Crystal, Case, Theory, Remark, Result
a-SiO2 with a surface OH coverage of 4.1 per nm², "isopropoxodimethylaluminium adsorbed on a full inhibitor layer of bis(dimethylamino)dimethylsilane (bound by SiMe2(NMe2)2 + H* → SiC4H12N* + C2H7N; 2.1 per nm²), supercell area of 1.45 nm²", transition-state theory on rev-vdW-DF2//r2SCAN+rVV10, not checked against measurements; one patch of a glass that a learned potential made; the slab has a lower form; with estimated vibrations, "Arrhenius activation energy of molecular desorption at 250 °C 1.14 eV; 150 °C rate constant for desorption as the intact molecule, as log10(k/s⁻¹) 6.9; 250 °C rate constant for desorption as the intact molecule, as log10(k/s⁻¹) 9.6; 350 °C rate constant for desorption as the intact molecule, as log10(k/s⁻¹) 11.3"
non-crystalline Si3N4 with 4.3 surface NH2 and 4.3 surface NH per square nanometer, "MoO2Cl2 adsorbed on a full inhibitor layer of dichlorodimethylsilane (bound by SiMe2Cl2 + H* → SiC2H6Cl* + HCl; 2.6 per nm²), less one molecule per cell,, supercell area of 1.16 nm²", transition-state theory on HSE06-D3(BJ)//r2SCAN+rVV10, not checked against measurements; one patch of a glass that a learned potential made; the slab has a lower form; with estimated vibrations, "Arrhenius activation energy of molecular desorption at 400 °C 1.33 eV; 250 °C rate constant for desorption as the intact molecule, as log10(k/s⁻¹) 4.4; 400 °C rate constant for desorption as the intact molecule, as log10(k/s⁻¹) 7.3; 550 °C rate constant for desorption as the intact molecule, as log10(k/s⁻¹) 9.1"
clean a-HfO2 surface, "MoCl5 adsorbed on a full inhibitor layer of aniline (bound by aniline → C6H6N* + H*; 1.7 per nm²), less one molecule per cell,, supercell area of 1.19 nm²", transition-state theory on rev-vdW-DF2//r2SCAN+rVV10, not checked against measurements; one patch of a glass that a learned potential made; the reference layer relaxed to a lower form; with estimated vibrations, "Arrhenius activation energy of molecular desorption at 400 °C 2.37 eV; 250 °C rate constant for desorption as the intact molecule, as log10(k/s⁻¹) -6.0; 400 °C rate constant for desorption as the intact molecule, as log10(k/s⁻¹) -0.9; 550 °C rate constant for desorption as the intact molecule, as log10(k/s⁻¹) 2.3"
bare C54-TiSi2(001), "MoCl5 adsorbed on a full inhibitor layer of trimethoxy(propyl)silane (bound by Si(nPr)(OMe)3 → SiC5H13O2* + CH3O*; 1.3 per nm²), less one molecule per cell,, 1.57 nm² cell", transition-state theory on optB88-vdW//r2SCAN+rVV10, not checked against measurements; the slab has a lower form; with estimated vibrations, "Arrhenius activation energy of molecular desorption at 400 °C 7.49 eV; 250 °C rate constant for desorption as the intact molecule, as log10(k/s⁻¹) -52.9; 400 °C rate constant for desorption as the intact molecule, as log10(k/s⁻¹) -36.7; 550 °C rate constant for desorption as the intact molecule, as log10(k/s⁻¹) -26.5"
a-Al2O3 with a surface OH coverage of 7.2 per nm², "1,2-ethanedithiol adsorbed, supercell area of 1.11 nm²", transition-state theory on ωB97M-V//r2SCAN+rVV10, not checked against measurements; one patch of a glass that a learned potential made; the slab has a lower form, "Arrhenius activation energy of molecular desorption at 250 °C 0.87 eV; 150 °C rate constant for desorption as the intact molecule, as log10(k/s⁻¹) 7.7; 250 °C rate constant for desorption as the intact molecule, as log10(k/s⁻¹) 9.7; 350 °C rate constant for desorption as the intact molecule, as log10(k/s⁻¹) 11.0; 450 °C rate constant for desorption as the intact molecule, as log10(k/s⁻¹) 12.0"
Cu2O(100) slab with 5.6 bridge-bonded OH per nm² (native Cu oxide model), "MoCl5 adsorbed on a full inhibitor layer of acetic acid (bound by AcOH + OH* → C2H3O2* + H2O; 5.6 per nm²), supercell area of 1.43 nm²", transition-state theory on r2SCAN+rVV10, not checked against measurements; its electronic state is in doubt; with estimated vibrations, "Arrhenius activation energy of molecular desorption at 400 °C 0.94 eV; log10 A (s⁻¹), molecular desorption, 400 °C 16.7; 250 °C rate constant for desorption as the intact molecule, as log10(k/s⁻¹) 7.7; 400 °C rate constant for desorption as the intact molecule, as log10(k/s⁻¹) 9.7; 550 °C rate constant for desorption as the intact molecule, as log10(k/s⁻¹) 11.0"
a-TiO2 with a surface OH coverage of 4.1 per nm², "H2O adsorbed on a full inhibitor layer of (dimethylamino)trimethylsilane (bound by SiMe3(NMe2) + H* → SiC3H9* + C2H7N; 3.4 per nm²), supercell area of 1.46 nm²", transition-state theory on ωB97M-V//r2SCAN+rVV10, r2SCAN+rVV10 missed its lab check on layers' densities and losses; one patch of a glass that a learned potential made, "Arrhenius activation energy of molecular desorption at 250 °C 0.32 eV; 150 °C rate constant for desorption as the intact molecule, as log10(k/s⁻¹) 11.3; 250 °C rate constant for desorption as the intact molecule, as log10(k/s⁻¹) 12.0; 350 °C rate constant for desorption as the intact molecule, as log10(k/s⁻¹) 12.5; 450 °C rate constant for desorption as the intact molecule, as log10(k/s⁻¹) 12.8"
a-Ta2O5 with a surface OH coverage of 4.7 per nm², "HfCl4 adsorbed on a full inhibitor layer of butanethiol (bound by BuSH + OH* → C4H9S* + H2O; 3.1 per nm²), less one molecule per cell,, supercell area of 1.27 nm²", transition-state theory on optB88-vdW//r2SCAN+rVV10, not checked against measurements; one patch of a glass that a learned potential made; the slab has a lower form; with estimated vibrations, "Arrhenius activation energy of molecular desorption at 250 °C 1.82 eV; 150 °C rate constant for desorption as the intact molecule, as log10(k/s⁻¹) -4.4; 250 °C rate constant for desorption as the intact molecule, as log10(k/s⁻¹) -0.2; 350 °C rate constant for desorption as the intact molecule, as log10(k/s⁻¹) 2.6"
pristine Mo(110), "MoCl5 adsorbed on a full inhibitor layer of bis(dimethylamino)dimethylsilane (bound by SiMe2(NMe2)2 → SiC6H17N2* + ½ H2; 2.0 per nm²), less one molecule per cell,, supercell area of 1.54 nm²", transition-state theory on optB88-vdW//r2SCAN+rVV10, "not checked against measurements; its electronic state is in doubt; the inhibitors move aside, over an unknown barrier; with estimated vibrations", "Arrhenius activation energy of molecular desorption at 400 °C 6.24 eV; 250 °C rate constant for desorption as the intact molecule, as log10(k/s⁻¹) -42.1; 400 °C rate constant for desorption as the intact molecule, as log10(k/s⁻¹) -28.6; 550 °C rate constant for desorption as the intact molecule, as log10(k/s⁻¹) -20.1"
"amorphous WO3 with an OH density of 4.1 nm⁻², as a model of native W oxide", "acetic acid adsorbed, supercell area of 1.46 nm²", transition-state theory on ωB97M-V//r2SCAN+rVV10, not checked against measurements; one patch of a glass that a learned potential made, "Arrhenius activation energy of molecular desorption at 250 °C 0.98 eV; 150 °C rate constant for desorption as the intact molecule, as log10(k/s⁻¹) 6.0; 250 °C rate constant for desorption as the intact molecule, as log10(k/s⁻¹) 8.2; 350 °C rate constant for desorption as the intact molecule, as log10(k/s⁻¹) 9.7; 450 °C rate constant for desorption as the intact molecule, as log10(k/s⁻¹) 10.8"
pristine Cu(111), "HfCl4 adsorbed on a full inhibitor layer of 1,3-dimethylimidazol-2-ylidene (bound by IMe → C5H7N2* + ½ H2; 3.4 per nm²), less one molecule per cell,, supercell area of 1.48 nm²", transition-state theory on r2SCAN+rVV10, not checked against measurements; with estimated vibrations, "Arrhenius activation energy of molecular desorption at 250 °C 1.26 eV; log10 A (s⁻¹), molecular desorption, 250 °C 16.8; 150 °C rate constant for desorption as the intact molecule, as log10(k/s⁻¹) 1.8; 250 °C rate constant for desorption as the intact molecule, as log10(k/s⁻¹) 4.7; 350 °C rate constant for desorption as the intact molecule, as log10(k/s⁻¹) 6.6"
pristine W(110), "HfCl4 adsorbed on a full inhibitor layer of benzaldehyde (bound by benzaldehyde → C7H5O* + ½ H2; 2.0 per nm²), supercell area of 1.48 nm²", transition-state theory on r2SCAN+rVV10, "not checked against measurements; the inhibitors move aside, over an unknown barrier; with estimated vibrations", "Arrhenius activation energy of molecular desorption at 250 °C 1.56 eV; log10 A (s⁻¹), molecular desorption, 250 °C 18.3; 150 °C rate constant for desorption as the intact molecule, as log10(k/s⁻¹) -0.2; 250 °C rate constant for desorption as the intact molecule, as log10(k/s⁻¹) 3.3; 350 °C rate constant for desorption as the intact molecule, as log10(k/s⁻¹) 5.7"